Simulation summary

We ran harmonic transition-state theory on rev-vdW-DF2 on the reaction Ru(acac)2(CO)2* → Ru(acac)2(CO)* + CO* on Ru/Si-terminated CsCl-type RuSi(110) (acac: acetylacetonate) (remark: this method missed its lab check on barriers) and found that its log10(k<sub>1</sub>/s⁻¹), forward step, T = 400 °C is 10.6.

When the etch step (*N)2SiF2 + PF3(g) → (*N)SiF3 + *N(PF2) (PF3 breaking the Si-N back bond; once the site has reacted with 1 HF; the site also has a dative bond to *NH2) on (0001) face of beta-Si<sub>3</sub>N<sub>4</sub> carrying 6.0 NH<sub>2</sub> and 6.0 NH groups per square nanometer (periodic slab with a lateral area of 1.50 nm²) is calculated with HSE06-D3(BJ)//r²SCAN+rVV10 with a ωB97M-V cluster correction (remark: not checked against measurements; other bonds change too), the ΔE (separated reactants → product) is 0.92 eV.

When a Ge atom (bonded to 1 Si at 2.41 Å and 2 Ge at 2.46 to 2.53 Å; 2.0 Å from the defect's centre; 4.8 Å into the Si0.5Ge0.5 from the interface) at a Ge vacancy (charge -1; spin moment 1 μB; 3.5 Å into the Si0.5Ge0.5 from the interface) in a stack of pseudomorphic Si0.5Ge0.5 on Si(001) is calculated with r²SCAN ΔSCF on HSE06 geometries (remark: atoms' shifts narrowly missed their lab check; one small model of the interface; the mean of any spin-split line), the Ge 2p XPS chemical shift relative to the average binding energy inside defect-free Si<sub>0.5</sub>Ge<sub>0.5</sub> is -0.77 eV.

When the etch step F2(g) → F (on a further Ge and a further Ge) + F (on the site's neighbour Ge), with the surface's Ge-Ge parted (the first reaction of F2 near the Ge-Ge back bond of (*Ge)2(*GeH)GeF) on germanium (100) surface in the 2×1 reconstruction with one hydrogen atom at each end of every dimer (periodic slab with a lateral area of 1.28 nm²) is calculated with HSE06-D3(BJ)//r²SCAN+rVV10 (remark: its k-points omit Γ, so the gap may be too wide), the theoretical electronic gap of the starting thin slab model, counting surface states is 1.75 eV, the pre-reaction highest occupied energy level of the slab with respect to vacuum is -5.41 eV, the E<sub>LUMO</sub> − E<sub>vac</sub> of the slab before reaction is -3.66 eV and the theoretical thin-slab band gap including surface states with the products adsorbed is 1.47 eV.

When an H atom (neighbours Ga at 1.70 Å (which has 4 O), Ga at 1.75 Å (4 O); nearest O at 2.42 and 2.43 Å) at interstitial H (charge -1; as H on metal; nearest metals Ga at 1.7 Å, Ga at 1.8 Å, Ga at 2.7 Å, Ga at 2.9 Å and Zn at 3.2 Å) in amorphous 1:4:1 indium-gallium-zinc oxide is calculated with LAK on r²SCAN geometries (remark: such values missed their lab check, which had only other elements; a learned potential made the glass; usually not the lowest form at this charge), the ²H NMR quadrupolar coupling parameter C_Q is 0.087 MHz and the asymmetry parameter η of the electric field gradient tensor is 0.11.

When a Zn atom (bonded to 4 O; 3.54 Å from the defect) at interstitial H (charge +1; as a hydroxyl; nearest metals Zn at 2.4 Å, Zn at 2.4 Å, Zn at 2.5 Å, Zn at 2.6 Å and In at 2.8 Å) in a-InZnO (In:Zn = 1:2) is calculated with HSE06 on r²SCAN geometries (remark: such values missed their lab check; a learned potential made the glass), the ⁶⁷Zn C_Q is 25.4 MHz.

We ran harmonic transition-state theory on optB88-vdW//rev-vdW-DF2 on SiH<sub>2</sub>F<sub>2</sub>* → SiH<sub>2</sub>F* + F* on Si-terminated HfSi(210) (b < c < a) (remark: the same calculation in rev-vdW-DF2 missed its lab check on barriers; no saddle, as the path falls straight to the products) and found that its log10(k<sub>1</sub>/s⁻¹), forward step, T = 200 °C is 11.1, its log10(k<sub>1</sub>/s⁻¹), forward step, T = 300 °C is 11.4, its log10(k<sub>1</sub>/s⁻¹), forward step, T = 400 °C is 11.6, its log10 of the site-normalized backward rate constant in s⁻¹ at unit coverages, 300 °C is 10.2 and its log₁₀ of the surface reaction probability per collision from the gas phase at 300 °C is 0.0.

We ran r²SCAN+rVV10//rev-vdW-DF2 on the reaction Hf(NH3)Cp2Cl* → Hf(HCl)(NH2)Cp2* on Hf/N-terminated HfN(100) (remark: the same calculation in rev-vdW-DF2 missed its lab check; only an estimate, as no saddle converged; a reactant or product has no intact minimum) and found that its energy barrier for the surface reaction from the adsorbed initial state is 2.30 eV.

When atomic F adsorbed on Al-terminated γ-TiAl(110) precovered with 17.5 Al per nm² (simulation cell of 1.37 nm² in the surface plane) is calculated with rev-vdW-DF2 (remark: this method missed its lab check on clean surfaces), the adsorption energy E<sub>ads</sub> (negative = bound) is -5.64 eV and the change in adsorption energy relative to the clean surface (positive = weaker binding) is -0.28 eV.

We ran ωB97M-V/SMD//B3LYP-D4 on H<sub>3</sub>O⁺-assisted cleavage of the Sc–N bond by HF in water for the Sc(OH)F(H<sub>2</sub>O)-NHSc(OH)<sub>2</sub>(H<sub>2</sub>O) cluster model of ScN (with 3 extra waters treated explicitly, 1 mol L⁻¹ preassembled etchant, metal first coordinates the incoming group) (remark: this method missed its lab check; includes the metal's uptake of water; the metal may hold too few waters; forms with a further bridge, which can be much lower, were left out) and found that its ΔG<sub>RC</sub> relative to isolated reactants (T = 25 °C) is -178.7 kJ mol⁻¹, its first transition-state free energy referenced to the reactants at infinite separation (scandium–fluorine bond formation, 25 °C) is -145.0 kJ mol⁻¹, its Gibbs free energy of the intermediate (bond intact, new non-water ligand on the metal) relative to the separated reactants at 25 °C is -211.3 kJ mol⁻¹, its G<sub>rel</sub> of transition state 2 (H transfer and Sc–N bond rupture, 25 °C, zero at the isolated reactants) is -152.7 kJ mol⁻¹ and its ΔG<sub>PC</sub> relative to isolated reactants (T = 25 °C) is -267.0 kJ mol⁻¹.

We ran r²SCAN+rVV10 on polar orthorhombic (Pca21) Hf0.5Zr0.5O2 with Al on 3.12% of the cation sites, Gd on 3.12% of the cation sites and compensating vacancies on 1.56% of the O sites (stress-free, one quasi-random Hf15Zr15AlGdO63 cell) and found that its volume per cation is 33.75 Å³ and its avg. polar displacement of anions vs. ideal fluorite lattice sites is 0.253 Å.

When a substrate-free layer, 2.4 nm thick, parallel to the (0001) plane of TaSi<sub>2</sub> [P6<sub>2</sub>22] (11-atomic-layer film with current flowing along [11-20] at 300 K) is calculated with RPBE on rescaled r²SCAN geometries (remark: not checked against measurements), the Sharvin conductance per unit width is 13.1 G₀/nm, the ballistic conductance per unit cross-sectional area is 0.419 ×10¹⁵ S/m², the ratio of ballistic conductance per cross-sectional area to that of the bulk is 1.13 and the (σ/τ)/(σ/τ)_bulk at equal constant τ is 0.843.

When Ge<sub>Zr</sub>-Cl<sub>O</sub> in monoclinic ZrO<sub>2</sub> (defect charge -1, O site with CN = 3, host d(O–Zr) = 2.05–2.16 Å) is calculated with DFT (r2SCAN), the average Bader charge of 2 O atoms 2.3 Å from the defect center is -1.29 e, the Bader charge of one O atom 2.5 Å from the defect center is -1.31 e, the Bader charge of one O atom 2.6 Å from the defect center is -1.32 e, the Bader charge of one O atom 3.0 Å from the defect center is -1.33 e, the Bader charge of one Zr atom 3.1 Å from the defect center is 2.62 e and the Bader charge of one Zr atom 3.2 Å from the defect center is 2.65 e.

When Br trapped at a vacancy of Al in TiAl3 [I4/mmm] (the lowest of the inequivalent Al sites) is calculated with RPBE on rescaled r²SCAN geometries (remark: not checked against measurements), the log₁₀(N<sub>vac</sub>/N<sub>host</sub>) for a trapped Br fraction of 0.5 at T = 100 °C is -64.5, the log₁₀(N<sub>vac</sub>/N<sub>host</sub>) for a trapped Br fraction of 0.5 at T = 400 °C is -35.5 and the log₁₀(N<sub>vac</sub>/N<sub>host</sub>) for a trapped Br fraction of 0.5 at T = 800 °C is -22.1.

We ran HSE06 on r²SCAN geometries on an In atom (with a share of the trapped electrons; neighbours O at 2.17, 2.20, 2.23 and 2.44 Å; nearest metal In at 2.83 Å; 1.68 Å from the defect) at an O vacancy (charge 0; the missing O was bonded to 2 In and 1 Ga; nearest metals In at 1.7 Å, In at 1.9 Å, Ga at 2.0 Å, In at 3.6 Å and In at 3.8 Å) in a-InGaO (In:Ga = 2:1) (remark: such values missed their lab check, which had only other elements; a learned potential made the glass) and found that its ¹¹⁵In quadrupolar coupling constant C_Q is -202 MHz and its asymmetry parameter η of the electric field gradient tensor is 0.64.

We ran rev-vdW-DF2 on gaseous Cu(C5H2F7N2)2 (C5H2F7N2 has SMILES N=C(C(F)=C([NH-])C(F)(F)F)C(F)(F)F) (from the crystalline phase in P-1 with Z<sub>prim</sub> = 4) and found that its harmonic frequency of the softest vibrational mode is 16 1/cm.

When the aqueous conversion of [Zr(C6H4NO2)(OH)(H2O)5]²⁺ (dodecahedral, singlet, ligand bound by 1 carboxyl O and 1 ring N) to [Zr(C6H5NO2)(OH)2(H2O)4]²⁺ (capped octahedral, singlet, ligand bound by 1 carboxyl O, protonated at ring N) (balanced by liquid water; ligand, in any protonation state: picolinate) is calculated with r²SCAN-D4/SMD//B3LYP-D4 with no outer waters (remark: not checked against measurements), the ΔG⦵ at 25 °C is 8.6 kJ mol⁻¹.

We ran HISS on DB_Ge (Ge2O back-bond configuration) with added H near the GeO<sub>2</sub>/Ge(001) interface (0.8 Å on the germanium side of interface no. 1) (remark: one site in one model; a lower structure may be missing; not checked against measurements) and found that its binding energy of H relative to a free H atom (positive if bound), charge state 0 before and after binding is 3.07 eV, its E<sub>bind</sub> (isolated H atom reference, E<sub>F</sub> = E<sub>VBM</sub>(Ge), > 0 if bound) is 3.00 eV, its dissociation energy to release a free H atom with the Fermi level at midgap of Ge (positive if bound) is 3.07 eV and its E<sub>bind</sub> (isolated H atom reference, E<sub>F</sub> = E<sub>CBM</sub>(Ge), > 0 if bound) is 2.66 eV.

We ran HSE06 on r²SCAN geometries on a Zn atom (bonded to 4 O; 3.14 Å from the defect) at an O vacancy (charge 0; the missing O was bonded to 4 Zn; nearest metals Zn at 1.4 Å, Zn at 1.4 Å, Zn at 1.7 Å, Zn at 3.1 Å and Zn at 3.4 Å) in a-GaZnO (Ga:Zn = 1:2) (remark: such values missed their lab check; a learned potential made the glass) and found that its ⁶⁷Zn C_Q is 33.0 MHz.

When a Ga atom (bonded to 4 O at 1.81 to 1.95 Å) in amorphous 2:3:1 indium-gallium-zinc oxide (non-defective cell, melt-quench realization 7) is calculated with LAK on r²SCAN geometries (remark: such values missed their lab check; a learned potential made the glass), the nuclear quadrupole coupling constant C_Q of ⁷¹Ga is -26.3 MHz.

We ran hybrid DFT (HSE06) on S<sub>O</sub>-P<sub>Si</sub> in alpha-quartz SiO<sub>2</sub> [P3<sub>2</sub>21] (charge 0, spin 1/2, about C1 symmetry, nucleus: Si with 3 O at 1.61 to 1.62 Å and 1 S at 2.06 Å, 3.32 Å from the atom with the most spin) (remark: this charge is never the stable one; the isotropic part lacks core polarization) and found that its ²⁹Si A-tensor principal component of least magnitude is -8.14 MHz, its ²⁹Si principal hyperfine coupling constant (intermediate in magnitude) is -8.32 MHz and its largest-magnitude principal value of the ²⁹Si hyperfine tensor is -13.3 MHz.

When a top Sc atom (originally bonded to 6 F) carrying 2 OCH3 (the surface has 2 F fewer) on ScF<sub>3</sub>(100) surface at a six-coordinate site (lateral cell area of 1.62 nm²) is calculated with r²SCAN+rVV10, the q<sub>Bader</sub>(Sc) is 2.22 e, the sum of the Bader charges of the ligands is -1.31 e, the Sc atom outward displacement is -0.32 Å, the shortest Sc–surface bond length is 2.02 Å and the CN of Sc to the surface (remaining bonds, excluding ligands) is 4.

We ran hybrid DFT (HSE06) on a regular Si-Si bond with added OH near the interface of SiO2 on Si0.75Ge0.25(001) strained to Si (1.6 Å into the Si0.75Ge0.25 from interface 1) (remark: one site in one model; its depth differs with its charge) and found that its net spin polarization N↑ − N↓ in charge state 0 is 1 μB and its largest local magnetic moment by Hirshfeld analysis, on Ge, charge state 0 is 0.43 μB.

We ran BEEF-vdW on rev-vdW-DF2 geometries on an ordered monolayer of the amine C4H11N (R-NH2 → RNH2*, R = butyl) on bare WC(0001), ending in W (remark: not checked against measurements; a small difference, which magnifies errors) and found that its reaction energy per additional molecule as coverage goes from 3.90 to 4.55 nm⁻² (negative if favourable) is -1.0 eV and its reaction energy per additional molecule as coverage goes from 4.55 to 5.47 nm⁻² (negative if favourable) is -0.1 eV.